Simulation summary

When a Ca5Au2(001) slab (C2/c) (11.4 Å film) is calculated with HSE12s, the work function Φ is 2.9 eV.
We ran PBEsol on a Mn6Ga5Al(010) slab (Cmmm) (5.7 Å film) and found that its work function Φ is 4.6 eV.
When a RuIr3(111) slab (Pm-3m) (8.8 Å film) is calculated with r²SCAN, the work function Φ is 5.4 eV.
When a CoAu8(100) slab (I4/mmm) (8.7 Å film) is calculated with r²SCAN (remark: not the ground state), the work function Φ is 5.0 eV.
We ran AM05 on a Ta2Mo2C3(010) slab (C2/m) (4.6 Å film) and found that its work function Φ is 3.7 eV.
When an YRhGa(010) slab (Pnma) (6.4 Å film) is calculated with r²SCAN, the work function Φ is 3.5 eV.
We ran HISS+SOC on a GaAl5(11-20) slab (P-6m2) (7.1 Å film) and found that its work function Φ is 4.2 eV.
We ran BEEF-vdW on a Hf5C4N(100) slab (C2/m) (18.7 Å film) and found that its work function Φ is 4.3 eV.
When a neutral missing actinium atom in a sheet of AcPtI (24-atom cell) is calculated with HSE06 (remark: doubtful), the work function Φ is 4.7 eV.
When a Nb2Pt3(001) slab (Immm) (21.2 Å film) is calculated with rev-vdW-DF2, the work function Φ is 5.5 eV.
When a (11-20) thin film of Sc4PdZnGa2 (about 9 Å thick ({110} on the underlying cubic axes), with In for the outermost Ga) is calculated with PBEsol, the work function Φ is 3.8 eV.
We ran WC on a BaPdP(100) slab (I41md) (6.6 Å film) and found that its work function Φ is 2.6 eV.
When a Co4NiAl5(110) slab (P4/mmm) (4.0 Å film) is calculated with LDA, the work function Φ is 4.9 eV.
When a WVO4(001) slab (P-421m) (11.1 Å film) is calculated with r²SCAN, the work function Φ is 5.1 eV.
We ran LDA on a CsNa5Bi2(11-20) slab (P3m1) (8.2 Å film) and found that its work function Φ is 2.5 eV.
We ran r²SCAN on the (110) surface of MgLa2Al (Fm-3m) (8.1 Å film) and found that its work function Φ is 3.3 eV.
We ran r2SCAN+SOC on a SrY4In5(101) slab (P4/mmm) (11.1 Å film) and found that its work function Φ is 3.3 eV.
When a BaPdAg2Ga4(10-10) slab (R-3m) (5.1 Å film) is calculated with PBEsol, the work function Φ is 3.7 eV.
We ran HSE06 on the (110) surface of TiTaNbIr (F-43m) (6.7 Å film) and found that its work function Φ is 4.5 eV.
We ran AM05 on a LaNiCuSi2(100) slab (I-4m2) (6.1 Å film) and found that its work function Φ is 3.5 eV.
When a V2WSi2(100) slab (P4/mbm) (16.1 Å film) is calculated with HSE06, the work function Φ is 4.7 eV.
We ran N12 on a NiAuSn3(100) slab (P21/c) (13.1 Å film) and found that its work function Φ is 4.1 eV.
When the (101) surface of WGe2 (I4/mmm) (6.1 Å film) is calculated with HSEsol, the work function Φ is 4.9 eV.
We ran PBEsol on a NbRuNiAl(110) slab (F-43m) (8.6 Å film) and found that its work function Φ is 4.5 eV.
We ran r²SCAN on a (110) thin film of SrCa4Mg (about 8 Å thick (on the ordered crystal's own axes), with Ba for the outermost Ca) and found that its work function Φ is 2.5 eV.
When the (110) surface of WTiO4 (I41md) (11.9 Å film) is calculated with HSE06, the work function Φ is 4.7 eV.
We ran PBEsol on a (100) thin film of YMnPdSi2 (about 8 Å thick, with Cu for the outermost Mn) and found that its work function Φ is 4.2 eV.
When a BaAuO2(11-20) slab (P63/mmc) (6.3 Å film) is calculated with r2SCAN+D3(BJ), the work function Φ is 4.5 eV.
When a (100) thin film of La3PtTe2 (about 9 Å thick (on the ordered crystal's own axes), with S for the outermost Te) is calculated with r²SCAN, the work function Φ is 2.7 eV.
We ran PBEsol on a Cr3Mn4(101) slab (I4/mmm) (8.2 Å film) and found that its work function Φ is 4.4 eV.
We ran HSEsol+SOC on a RuIrO4(110) slab (I41md) (11.2 Å film) and found that its work function Φ is 6.3 eV.
When a substitutional chlorine impurity at the tellurium site (next to 2 Mn and 1 Ti) in a sheet of Ti2MnTe6 (1 in 18) is calculated with mBEEF (remark: doubtful), the work function Φ is 5.3 eV.